Computed values

Crystal	Symmetry	Case	Theory	Result
BaSrNi₂Zn₂Si₂Ge₂	C222, No. 21	1 + 1 superlattice	DFT-HSE06	V/N 19 Å³/atom
MoBO₄	I4̄, No. 82	-	OFR2	total magnetic moment per atom 0.2 Bohr magnetons per atom